Calculated properties

α-quartz silica, defect pair of a Si vacancy and As on the Si site, charge 0, spin 1/2, about C1 symmetry, nucleus: Si with 4 O at 1.60 to 1.61 Å, 4.13 Å from the atom with the most spin | PBEsol on HSE06 geometries (remark: the isotropic part lacks core polarization) | isotropic ²⁹Si hyperfine coupling a: -0.97 MHz | axial ²⁹Si hyperfine coupling b (A∥ = a + 2b): -0.27 MHz
In on Se's site in free-standing monolayer 2H-MoSe2 | HSE06 (remark: such values missed their lab check) | transition level above valence band (+1/0): 0.52 eV | transition level below conduction band (+1/0): 1.45 eV | transition level relative to the vacuum level (+1/0): -5.20 eV | transition level above valence band (0/-1): 1.42 eV | transition level below conduction band (0/-1): 0.56 eV | transition level relative to the vacuum level (0/-1): -4.31 eV
amorphous In-Ga oxide (In:Ga = 3:1), In atom (bonded to 5 O and 1 H; to 6 O without the defect; 1.94 Å from the defect) at an O vacancy holding one H (charge -1; as H on metal; the missing O was bonded to 1 In and 2 Ga; nearest metals Ga at 1.8 Å, In at 2.0 Å, Ga at 2.7 Å, Ga at 3.0 Å and Ga at 3.5 Å) | r2SCAN (remark: such values missed their lab check, which had only other elements; a learned potential made the glass; it may ionize in a larger cell; metals trap two of the electrons, and in HSE06 such forms are almost never as stable as charge +1) | quadrupole coupling C_Q of ¹¹⁵In: -119 MHz | field-gradient asymmetry η: 0.75
non-crystalline TiO2 with 4.1 surface OH groups per square nanometer, MoO2Cl2 adsorbed on a full inhibitor layer of butanethiol (bound by BuSH + OH* → C4H9S* + H2O; 2.7 per nm²), less one molecule per cell,, 1.46 nm² supercell, gas pressure 10 Pa | transition-state theory on rev-vdW-DF2//r2SCAN+rVV10 (remark: not checked against measurements; one patch of a glass that a learned potential made; with estimated vibrations) | log10 of the equilibrium fractional coverage by the intact molecule, ignoring reactions (400 °C): -4.4